Computed values

| compound | system | functional | remark | vertical electron affinity [eV] | EA (adiabatic) [eV] | vertical detachment energy of the anion [eV] |
|---|---|---|---|---|---|---|
| gaseous ZrO2 | name: zirconium dioxide | B2GP-PLYP-D3(BJ)//ωB97X-D3(BJ) | not checked against measurements | 1.48 | 1.59 | 1.58 |
| gaseous AuCl | name: gold monochloride | PBE0-D3(BJ)//ωB97X-D3(BJ) | not checked against measurements | 2.01 | 2.11 | 2.35 |
| gaseous Co(CO)4 | name: tetracarbonylcobalt | B2GP-PLYP-D3(BJ)//ωB97X-D3(BJ) | not checked against measurements; the double hybrid and the other functionals disagree; spin-contaminated | 6.02 | 6.33 | 6.25 |
| gaseous FeH(CO)4 | name: tetracarbonylhydridoiron | r2SCAN-D4//ωB97X-D3(BJ) | not checked against measurements; the double hybrid and the other functionals disagree | 2.01 | 2.81 | 3.38 |